- BiAuSr(110) surface (F4̄3m, No. 216), 12.5 Å thick film: PET-OMat-S (machine-learned potential) surface energy 0.48 J/m²
- ferroelectric orthorhombic ZrO₂(110) surface, 10.9 Å thick film: rigid-ion Morse (force field) surface energy 2.51 J/m² [measured: ZrO2 (monoclinic, P21/c): mean surface energy 2.9 J/m² (surface enthalpy, hydrated surface, averaged over facets, calorimetry on nanoparticles)]
- FrICl₂(112̄0) surface (R3̄m, No. 166), 9.5 Å thick film: r2SCAN meta-GGA surface energy 0.10 J/m²
- PdSrP(100) surface (I4₁md, No. 109), 10.5 Å thick film: MS1 (remark: doubtful: it includes the strain energy of another functional's geometry) surface energy 1.01 J/m²